Calculated properties

| formula | symmetry | system | theory | remark | surface formation energy [J/m²] |
|---|---|---|---|---|---|
| LaPdIn<sub>4</sub> | No. 63 | (0 1 0) slab | DFT-r2SCAN | - | 0.84 |
| GdMg<sub>2</sub>Cu | No. 63 | (0 1 0) slab | DFT-r2SCAN | - | 1.03 |
| BaAg2SiTe4 | I222 | (001) surface | DFT-r2SCAN | perhaps lowered by a distortion | 0.27 |
| LuPt2Si | Pnma | (301) surface | DFT-r2SCAN | - | 1.65 |
| La<sub>3</sub>PbO | No. 221 | (1 1 1) slab | r2SCAN+rVV10 | - | 1.07 |
| V5GeSi2 | I4/mcm | (211) surface | DFT-r2SCAN | - | 2.54 |
| InGe2SbTe5 | P3m1 | (01-12) surface | r2SCAN+rVV10 | - | 0.41 |
| Ti<sub>3</sub>Hg<sub>3</sub>O | No. 227 | (1 1 0) slab | r2SCAN+rVV10 | perhaps lowered by a distortion | 0.88 |
| LaScSb | No. 139 | (0 0 1) slab | DFT-PBEsol | - | 0.71 |
| Gd<sub>4</sub>Bi<sub>3</sub> | No. 220 | (3 2 1) slab | r2SCAN+rVV10 | - | 1.04 |
| Bi<sub>2</sub>GeTe<sub>4</sub> | No. 160 | (11-20) slab | r2SCAN+rVV10 | - | 0.54 |
| Ti<sub>3</sub>ZnN | No. 63 | (1 3 0) slab | DFT-r2SCAN | - | 2.05 |
| trigonal Na<sub>4</sub>Ti<sub>5</sub>O<sub>12</sub> | - | (01-13) slab | r2SCAN+rVV10 | perhaps lowered by a distortion | 1.15 |
| Mn<sub>4</sub>Ni<sub>15</sub>Ga | No. 123 | (0 0 1) slab | DFT-r2SCAN | - | 2.17 |
| PdSnSe<sub>3</sub> | No. 12 | (2 0 1) slab | r2SCAN+rVV10 | - | 0.21 |
| Hf<sub>2</sub>Ge | No. 140 | (0 0 1) slab | r2SCAN+rVV10 | - | 2.45 |
| LiIr | No. 187 | (0001) slab | DFT-r2SCAN | - | 1.43 |
| CuAuSn | No. 216 | (1 1 0) slab | DFT-r2SCAN | - | 0.88 |
| FeCo3Ni3 | R3 | (0001) surface | DFT-r2SCAN | - | 2.25 |
| Hf<sub>2</sub>S | No. 194 | (10-11) slab | r2SCAN+rVV10 | - | 2.16 |
| In3VO6 | R-3 | (11-20) surface | DFT-r2SCAN | - | 0.99 |
| TaZn3 | Pm-3m | (311) surface | DFT-r2SCAN | - | 2.25 |
| epsilon-FeSi | No. 198 | (2 2 1) slab | DFT-r2SCAN | - | 2.26 |
| BaAl<sub>5</sub> | No. 191 | (30-31) slab | r2SCAN+rVV10 | - | 0.95 |
| Be<sub>2</sub>Sn<sub>2</sub>As<sub>3</sub>P | No. 5 | (1 0 0) slab | DFT-r2SCAN | - | 0.92 |
| LaPt2Si2 | P4/nmm | (101) surface | DFT-r2SCAN | - | 1.40 |
| InAl<sub>7</sub>N<sub>8</sub> | No. 8 | (0 1 0) slab | r2SCAN+rVV10 | - | 3.19 |
| Hf<sub>10</sub>Ga<sub>3</sub>Sb<sub>3</sub> | No. 42 | (1 0 0) slab | DFT-r2SCAN | - | 1.71 |
| Sc<sub>5</sub>SiTe<sub>5</sub> | No. 12 | (0 1 0) slab | DFT-r2SCAN | - | 0.39 |
| Pb15Zr16VO48 | P1 | (111) surface | DFT-r2SCAN | perhaps lowered by a distortion | 0.87 |
| Sr2GaTaO6 | I4/m | (100) surface | DFT-r2SCAN | - | 1.43 |
| AgCuZnSiTe<sub>4</sub> | No. 82 | (1 1 0) slab | DFT-r2SCAN | - | 0.47 |